Simulation summary

## Ba2SrCaSe3S (space group P1, no. 1)
HSE06 hybrid DFT results
volume per atom: 31.5 Å³/atom

## Co4Ga3Sn (space group P4/mmm, no. 123), -1.5% strain applied along the [100] axis
PET-OMAD-S (machine-learned potential) results
volume per atom: 12.2 Å³/atom

## MgV2O2F8 (space group C2/m, no. 12), biaxially strained by +1% in the (001) plane
CAM-B3LYP results
computed band gap Eg: 8.86 eV

## CoPTe (space group P213, no. 198)
DFT (PBEsol) results
remark: doubtful
static dielectric constant: 40.7